Calculated properties

## AlIr₆Zr (P4/mmm), +2% [001] uniaxial strain, lateral dimensions fixed
MGGAC results
near-Fermi-level density of states (DOS, window half-width ≈ 0.2 eV): 0.765 states/eV per atom

## NbW₈ (I4/mmm)
OFR2 results
near-Fermi-level density of states (DOS, window half-width ≈ 0.2 eV): 0.399 states/eV per atom